{"formula": "HfSn2SiO8", "sg": "Immm", "case": "(010) surface, 9.8 Å film", "xc": "HSE03", "valence band maximum below the vacuum level [eV]": 7.39}
{"formula": "trigonal MoZnInF₆ (112̄0) surface", "sg": "#149", "case": "11.0 Å film", "xc": "N12", "valence band maximum below the vacuum level [eV]": 4.43}